Calculations on an I atom (in HfI3; bonded to Hf) of reacted HfI4 (split into HfI3 (on Ir and O) and I (on Ir)) on O-covered Ir(111) (0.25 ML, fcc sites, 2×2) (surface coverage 0.98 nm⁻²) with r2SCAN ΔSCF on r2SCAN+rVV10 geometries (remark: not checked against measurements; other products may be lower) yield an I 3d5/2 initial-state shift vs. Hf-bound I in HfI4(g), adsorbate-free surface work function added of -0.32 eV.